DFT results

Crystal	Symmetry	Case	Theory	Mean Fermi velocity [×10⁵ m/s]
LuPdGe	Imm2	r2SCAN structure, axes a < c < b	DFT-HSE06	6.07